{"formula": "a-InGaZnO4 cooled at a rate of 270 × 10¹² K/s", "case": "In atom (neighbours O at 2.08, 2.11, 2.14, 2.15 and 2.17 Å; nearest metal Zn at 2.84 Å; 5.93 Å from the defect) at an O vacancy holding one H (charge 0; as H on metal; the missing O was bonded to 2 In and 1 Ga; nearest metals Ga at 1.7 Å, In at 2.3 Å, In at 3.3 Å, Ga at 3.5 Å and Zn at 3.7 Å)", "xc": "HSE06 on r²SCAN geometries", "remark": "a learned potential made the glass; this form is never the stable one in HSE06", "net s spin on the atom (in its PAW sphere) [electrons]": 0.002, "net p spin on the atom (in its PAW sphere) [electrons]": -0.001, "net d spin on the atom (in its PAW sphere) [electrons]": 0.000}
{"formula": "amorphous phase of In-Ga-Zn-O with 1:3:6 cation stoichiometry", "case": "O atom (neighbours Zn at 1.91 Å (which has 3 O), Zn at 1.95 Å (4 O), Zn at 1.98 Å (4 O), Zn at 2.02 Å (4 O); H at 2.30 Å; 2.3 Å from the defect) at interstitial H (charge 0; as H on metal; nearest metals Zn at 1.8 Å, Zn at 1.8 Å, Ga at 2.4 Å, Ga at 2.7 Å and Zn at 3.0 Å)", "xc": "LAK on r²SCAN geometries", "remark": "a learned potential made the glass; the structure isn't a minimum in HSE06; this form is never the stable one in HSE06", "net s spin on the atom (in its PAW sphere) [electrons]": 0.005, "net p spin on the atom (in its PAW sphere) [electrons]": 0.154}
{"formula": "amorphous ternary oxide containing gallium and zinc in a mole ratio of 1 to 5", "case": "Ga atom (neighbours O at 1.82, 1.83 and 1.91 Å; nearest metal Zn at 2.52 Å; 4.7 Å from the defect) with the most spin in its sphere at an O vacancy holding one H (charge 0; as H on metal; the missing O was bonded to 1 Ga and 3 Zn; nearest metals Ga at 1.7 Å, Zn at 2.2 Å, Zn at 2.3 Å, Zn at 2.7 Å and Zn at 3.3 Å)", "xc": "HSE06 on r²SCAN geometries", "remark": "a learned potential made the glass; it may ionize in a larger cell; this form is never the stable one in HSE06", "net s spin on the atom (in its PAW sphere) [electrons]": 0.098, "net p spin on the atom (in its PAW sphere) [electrons]": 0.115, "net d spin on the atom (in its PAW sphere) [electrons]": 0.013}
{"formula": "amorphous phase of In-Ga-Zn-O with 3:1:2 cation stoichiometry", "case": "In atom (neighbours O at 2.09, 2.17, 2.25 and 2.31 Å; H at 2.09 Å; nearest metal In at 2.94 Å; 1.97 Å from the defect) with the most spin in its sphere at an O vacancy holding one H (charge 0; as H on metal; the missing O was bonded to 3 In and 1 Ga; nearest metals In at 2.0 Å, Ga at 2.1 Å, In at 2.2 Å, In at 2.3 Å and Zn at 3.2 Å)", "xc": "HSE06 on r²SCAN geometries", "remark": "a learned potential made the glass; it may ionize in a larger cell; this form is never the stable one in HSE06", "net s spin on the atom (in its PAW sphere) [electrons]": 0.088, "net p spin on the atom (in its PAW sphere) [electrons]": 0.053, "net d spin on the atom (in its PAW sphere) [electrons]": 0.011}
{"formula": "amorphous Ga-Zn oxide (Ga:Zn = 1:2)", "case": "O atom (neighbours Ga at 1.83 Å (which has 4 O), Ga at 1.94 Å (5 O), Zn at 2.05 Å (5 O); H at 2.29 Å; 2.29 Å from the defect) at interstitial H (charge 0; as H on metal; nearest metals Zn at 1.7 Å, Ga at 1.9 Å, Ga at 2.7 Å, Zn at 2.9 Å and Ga at 2.9 Å)", "xc": "HSE06 on r²SCAN geometries", "remark": "a learned potential made the glass; the structure isn't a minimum in HSE06; this form is never the stable one in HSE06", "net s spin on the atom (in its PAW sphere) [electrons]": 0.004, "net p spin on the atom (in its PAW sphere) [electrons]": 0.104}